Relaxed structures from a DFT study of Ga on Al's site next to Si on Al's site in Al2O3 (C2/m)

They can include metastable forms, forms that only their symmetry keeps from distorting, and reference structures, such as a clean host or a free molecule. Many lattices were held, and may come from another functional. Learned potentials proposed many of the starting structures, and made any amorphous part.

A supercell with the defect (38 Al, 1 Ga, 60 O and 1 Si atoms, charge +1), relaxed in r2SCAN:
100
Lattice="4.5511 -7.275 5.4425 -4.5511 -7.275 -5.4425 2.7066 0 -10.9108" pbc="T T T"
Al -1.172 -7.276 -14.748
O -0.769 -7.284 -13.037
Al -1.054 -8.722 -11.891
Al -1.046 -5.841 -11.889
O 0.743 -11.628 -11.282
O 0.758 -8.73 -11.271
O 0.757 -5.828 -11.268
O 0.748 -2.924 -11.27
O -1.239 -7.282 -10.545
Al 0.603 -10.164 -9.928
Al 0.606 -7.278 -9.896
Al 0.598 -4.38 -9.908
O 2.42 -13.1 -9.573
O 2.444 -10.18 -9.581
O 2.444 -7.282 -9.581
O 2.44 -4.375 -9.586
O 2.418 -1.448 -9.577
Al 3.372 -11.643 -9.303
Al 3.396 -8.729 -9.297
Al -2.535 -7.275 -9.29
Al 3.385 -5.827 -9.299
Al 3.361 -2.908 -9.304
O 0.251 -11.638 -8.837
O 0.276 -8.733 -8.774
O 0.279 -5.824 -8.771
O 0.282 -2.915 -8.777
O 3.74 -11.665 -7.585
O 3.812 -8.726 -7.586
O -2.133 -7.277 -7.585
O 3.791 -5.821 -7.588
O 3.739 -2.888 -7.591
Ga 0.658 -11.633 -7.072
Al 0.676 -8.713 -7.065
Al 0.684 -5.816 -7.063
Al 0.66 -2.92 -7.071
O 1.6 -13.237 -6.795
O 1.657 -10.137 -6.764
O 1.627 -7.268 -6.779
O 1.62 -4.353 -6.778
O 1.557 -1.382 -6.812
Al 3.48 -10.19 -6.458
Al 3.461 -7.275 -6.452
Al 3.462 -4.358 -6.465
Al -2.442 -8.73 -6.445
Al -2.439 -5.823 -6.446
O -0.645 -11.644 -5.76
O -0.611 -8.731 -5.814
O 5.306 -7.274 -5.791
O -0.608 -5.82 -5.815
O -0.604 -2.909 -5.81
O 3.303 -11.661 -5.106
O 3.327 -8.721 -5.075
O -2.598 -7.275 -5.087
O 3.318 -5.833 -5.087
O 3.299 -2.888 -5.115
Al 5.147 -8.758 -4.482
Al -0.764 -7.275 -4.455
Al 5.151 -5.802 -4.505
Al -0.763 -4.381 -4.452
Al -0.775 -10.17 -4.439
O 1.078 -13.091 -4.153
O 1.084 -1.462 -4.153
O 1.072 -10.191 -4.133
O 1.077 -7.275 -4.132
O 1.081 -4.364 -4.133
Al 2.008 -8.734 -3.85
Al 2.021 -11.639 -3.844
Al 2.014 -5.82 -3.847
Al 2.028 -2.914 -3.843
O -1.094 -11.625 -3.295
O -1.082 -8.725 -3.312
O -1.082 -5.824 -3.315
O -1.082 -2.928 -3.31
O 4.836 -7.275 -3.227
O 2.429 -11.642 -2.139
O 2.426 -8.735 -2.146
O 2.428 -5.815 -2.14
O 2.431 -2.914 -2.134
Al -0.659 -11.633 -1.6
Al -0.659 -8.729 -1.612
Si 5.237 -7.292 -1.637
Al -0.663 -5.826 -1.613
Al -0.663 -2.92 -1.607
O 0.263 -13.098 -1.325
O 0.278 -10.18 -1.315
O 0.275 -7.276 -1.324
O 0.272 -4.373 -1.318
O 0.262 -1.458 -1.327
Al 2.114 -10.187 -1.005
Al 2.104 -7.277 -1.024
Al 2.101 -4.365 -0.999
O 4.019 -7.28 -0.501
O 1.955 -11.641 0.36
O 1.991 -8.71 0.357
O 1.981 -5.854 0.362
O 1.945 -2.904 0.363
Al 3.797 -8.771 1.008
Al 3.786 -5.783 1.027
O 3.509 -7.28 2.096
Al 3.878 -7.278 3.827

A supercell with the defect (38 Al, 1 Ga, 60 O and 1 Si atoms, charge +1), relaxed in HSE06:
100
Lattice="4.5511 -7.275 5.4425 -4.5511 -7.275 -5.4425 2.7066 0 -10.9108" pbc="T T T"
Al -1.174 -7.276 -14.748
O -0.773 -7.284 -13.036
Al -1.053 -8.721 -11.891
Al -1.046 -5.842 -11.888
O 0.743 -11.628 -11.284
O 0.759 -8.73 -11.272
O 0.757 -5.828 -11.27
O 0.747 -2.924 -11.272
O -1.239 -7.282 -10.543
Al 0.604 -10.165 -9.926
Al 0.608 -7.278 -9.895
Al 0.599 -4.38 -9.908
O 2.421 -13.1 -9.575
O 2.446 -10.18 -9.582
O 2.446 -7.281 -9.582
O 2.442 -4.374 -9.587
O 2.418 -1.448 -9.578
Al 3.37 -11.644 -9.302
Al 3.394 -8.729 -9.296
Al -2.538 -7.275 -9.29
Al 3.384 -5.827 -9.298
Al 3.36 -2.908 -9.303
O 0.258 -11.638 -8.834
O 0.281 -8.732 -8.774
O 0.284 -5.824 -8.772
O 0.286 -2.915 -8.778
O 3.735 -11.666 -7.584
O 3.806 -8.726 -7.585
O -2.137 -7.277 -7.585
O 3.786 -5.82 -7.587
O 3.735 -2.887 -7.589
Ga 0.659 -11.634 -7.073
Al 0.68 -8.714 -7.065
Al 0.686 -5.816 -7.063
Al 0.661 -2.918 -7.072
O 1.594 -13.235 -6.796
O 1.653 -10.143 -6.764
O 1.627 -7.268 -6.778
O 1.619 -4.352 -6.777
O 1.555 -1.38 -6.812
Al 3.478 -10.19 -6.458
Al 3.46 -7.274 -6.451
Al 3.461 -4.357 -6.465
Al -2.442 -8.731 -6.445
Al -2.44 -5.824 -6.446
O -0.643 -11.645 -5.767
O -0.611 -8.731 -5.817
O 5.305 -7.274 -5.793
O -0.608 -5.821 -5.817
O -0.605 -2.909 -5.812
O 3.303 -11.661 -5.103
O 3.327 -8.721 -5.073
O -2.597 -7.275 -5.085
O 3.319 -5.832 -5.085
O 3.3 -2.888 -5.113
Al 5.148 -8.759 -4.483
Al -0.764 -7.276 -4.455
Al 5.151 -5.8 -4.505
Al -0.762 -4.382 -4.452
Al -0.773 -10.171 -4.441
O 1.079 -13.091 -4.153
O 1.084 -1.462 -4.154
O 1.074 -10.191 -4.134
O 1.078 -7.276 -4.133
O 1.082 -4.364 -4.134
Al 2.02 -11.639 -3.843
Al 2.006 -8.735 -3.85
Al 2.012 -5.82 -3.846
Al 2.026 -2.914 -3.842
O -1.089 -11.625 -3.297
O -1.077 -8.725 -3.313
O -1.077 -5.825 -3.316
O -1.079 -2.929 -3.31
O 4.839 -7.275 -3.226
O 2.426 -11.642 -2.137
O 2.42 -8.736 -2.145
O 2.421 -5.814 -2.14
O 2.425 -2.914 -2.134
Al -0.658 -11.633 -1.601
Al -0.656 -8.729 -1.612
Si 5.238 -7.292 -1.638
Al -0.661 -5.825 -1.614
Al -0.662 -2.919 -1.607
O 0.262 -13.097 -1.325
O 0.278 -10.181 -1.314
O 0.274 -7.276 -1.323
O 0.271 -4.372 -1.316
O 0.261 -1.458 -1.327
Al 2.114 -10.188 -1.004
Al 2.103 -7.277 -1.025
Al 2.1 -4.365 -0.999
O 4.019 -7.279 -0.507
O 1.956 -11.642 0.362
O 1.992 -8.709 0.359
O 1.983 -5.853 0.364
O 1.946 -2.905 0.366
Al 3.797 -8.772 1.009
Al 3.787 -5.782 1.026
O 3.513 -7.279 2.094
Al 3.88 -7.278 3.827

A supercell with the defect (38 Al, 1 Ga, 60 O and 1 Si atoms, charge +1), relaxed in PBEsol:
100
Lattice="4.5511 -7.275 5.4425 -4.5511 -7.275 -5.4425 2.7066 0 -10.9108" pbc="T T T"
Al -1.167 -7.275 -14.746
O -0.754 -7.282 -13.034
Al -1.054 -8.721 -11.891
Al -1.045 -5.839 -11.888
O 0.745 -11.628 -11.272
O 0.76 -8.728 -11.263
O 0.76 -5.828 -11.26
O 0.751 -2.925 -11.261
O -1.241 -7.281 -10.552
Al 0.601 -10.165 -9.926
Al 0.605 -7.278 -9.897
Al 0.598 -4.38 -9.908
O 2.417 -13.098 -9.569
O 2.44 -10.18 -9.578
O 2.442 -7.282 -9.578
O 2.438 -4.376 -9.583
O 2.416 -1.448 -9.573
Al 3.378 -11.643 -9.301
Al 3.401 -8.729 -9.294
Al -2.529 -7.276 -9.287
Al 3.392 -5.827 -9.296
Al 3.368 -2.909 -9.302
O 0.231 -11.638 -8.832
O 0.256 -8.733 -8.777
O 0.26 -5.824 -8.774
O 0.264 -2.915 -8.78
O 3.76 -11.664 -7.583
O 3.831 -8.726 -7.582
O -2.113 -7.277 -7.582
O 3.811 -5.822 -7.584
O 3.757 -2.889 -7.587
Ga 0.655 -11.632 -7.075
Al 0.67 -8.716 -7.068
Al 0.679 -5.817 -7.065
Al 0.656 -2.92 -7.073
O 1.602 -13.228 -6.797
O 1.658 -10.143 -6.769
O 1.63 -7.27 -6.782
O 1.624 -4.354 -6.78
O 1.563 -1.382 -6.812
Al 3.482 -10.191 -6.457
Al 3.463 -7.276 -6.451
Al 3.464 -4.359 -6.462
Al -2.441 -8.731 -6.445
Al -2.438 -5.823 -6.447
O -0.638 -11.644 -5.76
O -0.61 -8.732 -5.806
O 5.307 -7.275 -5.782
O -0.606 -5.821 -5.807
O -0.603 -2.909 -5.803
O 3.302 -11.66 -5.113
O 3.325 -8.721 -5.082
O -2.6 -7.274 -5.096
O 3.317 -5.833 -5.093
O 3.298 -2.89 -5.122
Al 5.147 -8.758 -4.482
Al -0.768 -7.275 -4.456
Al 5.149 -5.803 -4.501
Al -0.766 -4.38 -4.453
Al -0.776 -10.171 -4.442
O 1.077 -13.092 -4.15
O 1.082 -1.462 -4.151
O 1.068 -10.191 -4.13
O 1.071 -7.276 -4.13
O 1.075 -4.363 -4.13
Al 2.026 -11.639 -3.842
Al 2.011 -8.735 -3.849
Al 2.016 -5.819 -3.845
Al 2.033 -2.915 -3.84
O -1.114 -11.626 -3.301
O -1.103 -8.725 -3.316
O -1.104 -5.824 -3.318
O -1.104 -2.927 -3.313
O 4.822 -7.274 -3.231
O 2.449 -11.642 -2.136
O 2.445 -8.735 -2.144
O 2.445 -5.816 -2.138
O 2.448 -2.914 -2.131
Al -0.665 -11.633 -1.604
Al -0.665 -8.729 -1.615
Si 5.234 -7.289 -1.637
Al -0.668 -5.825 -1.616
Al -0.668 -2.919 -1.61
O 0.266 -13.098 -1.329
O 0.281 -10.18 -1.319
O 0.277 -7.276 -1.327
O 0.275 -4.372 -1.321
O 0.265 -1.457 -1.33
Al 2.116 -10.187 -1.004
Al 2.104 -7.277 -1.025
Al 2.104 -4.366 -1
O 4.02 -7.278 -0.486
O 1.989 -8.709 0.348
O 1.954 -11.641 0.35
O 1.981 -5.853 0.353
O 1.944 -2.907 0.354
Al 3.796 -8.769 1.006
Al 3.787 -5.787 1.022
O 3.491 -7.28 2.092
Al 3.87 -7.278 3.825

A supercell with the defect (38 Al, 1 Ga, 60 O and 1 Si atoms, charge +1), relaxed in RPBE:
100
Lattice="4.5511 -7.275 5.4425 -4.5511 -7.275 -5.4425 2.7066 0 -10.9108" pbc="T T T"
Al -1.167 -7.275 -14.746
O -0.736 -7.283 -13.039
Al -1.049 -8.722 -11.896
Al -1.039 -5.84 -11.892
O 0.75 -11.628 -11.273
O 0.765 -8.729 -11.261
O 0.765 -5.828 -11.258
O 0.756 -2.925 -11.26
O -1.245 -7.282 -10.553
Al 0.597 -10.164 -9.925
Al 0.6 -7.278 -9.891
Al 0.593 -4.381 -9.903
O 2.415 -13.097 -9.565
O 2.438 -10.18 -9.572
O 2.439 -7.283 -9.572
O 2.435 -4.376 -9.577
O 2.413 -1.448 -9.568
Al 3.379 -11.642 -9.302
Al 3.401 -8.73 -9.294
Al -2.529 -7.276 -9.287
Al 3.391 -5.828 -9.296
Al 3.367 -2.909 -9.302
O 0.211 -11.638 -8.835
O 0.24 -8.734 -8.772
O 0.244 -5.824 -8.768
O 0.248 -2.916 -8.775
O 3.776 -11.664 -7.588
O 3.849 -8.725 -7.588
O -2.097 -7.277 -7.587
O 3.826 -5.822 -7.589
O 3.773 -2.889 -7.593
Ga 0.653 -11.63 -7.076
Al 0.669 -8.712 -7.067
Al 0.679 -5.816 -7.065
Al 0.655 -2.921 -7.073
O 1.61 -13.235 -6.8
O 1.665 -10.134 -6.772
O 1.633 -7.268 -6.787
O 1.626 -4.354 -6.785
O 1.566 -1.385 -6.816
Al 3.489 -10.189 -6.462
Al 3.467 -7.275 -6.456
Al -2.434 -5.823 -6.452
Al 3.468 -4.359 -6.468
Al -2.437 -8.731 -6.449
O -0.639 -11.644 -5.752
O -0.606 -8.732 -5.804
O 5.312 -7.275 -5.782
O -0.601 -5.821 -5.806
O -0.598 -2.909 -5.801
O 3.297 -11.66 -5.115
O 3.322 -8.72 -5.083
O -2.605 -7.274 -5.097
O 3.312 -5.834 -5.096
O 3.292 -2.889 -5.125
Al 5.143 -8.758 -4.477
Al -0.772 -7.275 -4.451
Al 5.146 -5.802 -4.5
Al -0.782 -10.171 -4.435
Al -0.77 -4.38 -4.449
O 1.073 -13.092 -4.144
O 1.065 -10.192 -4.125
O 1.069 -7.276 -4.125
O 1.073 -4.363 -4.125
O 1.079 -1.462 -4.145
Al 2.026 -11.639 -3.842
Al 2.01 -8.735 -3.85
Al 2.017 -5.819 -3.845
Al 2.034 -2.915 -3.84
O -1.131 -11.626 -3.294
O -1.118 -8.725 -3.31
O -1.119 -5.824 -3.313
O -1.12 -2.928 -3.308
O 4.808 -7.274 -3.227
O 2.465 -11.642 -2.141
O 2.459 -8.735 -2.149
O 2.459 -5.815 -2.143
O 2.464 -2.915 -2.136
Al -0.663 -11.633 -1.604
Al -0.664 -8.729 -1.615
Si 5.235 -7.292 -1.637
Al -0.668 -5.825 -1.616
Al -0.668 -2.919 -1.61
O 0.269 -13.098 -1.334
O 0.284 -10.18 -1.324
O 0.28 -7.276 -1.332
O 0.277 -4.372 -1.326
O 0.268 -1.457 -1.336
Al 2.121 -10.187 -1.009
Al 2.108 -7.277 -1.03
Al 2.106 -4.366 -1.003
O 4.024 -7.279 -0.484
O 1.949 -11.641 0.348
O 1.984 -8.71 0.347
O 1.975 -5.854 0.352
O 1.938 -2.905 0.353
Al 3.792 -8.769 1.011
Al 3.781 -5.787 1.03
O 3.476 -7.28 2.098
Al 3.87 -7.278 3.825
